DFT results

Compound, Space group, Functional, Formation energy [eV/atom]
Zr4NbN5, I4/mmm, MACE-MPA-0 (machine-learned potential), -1.59
trigonal In2TeSe, P3m1, r²SCAN+D3(BJ), -0.54
WHfSe2Te2, P-6m2, vdW-DF-C09, -0.50
tetragonal TaRuCo2, P4/mmm, LDA, -0.25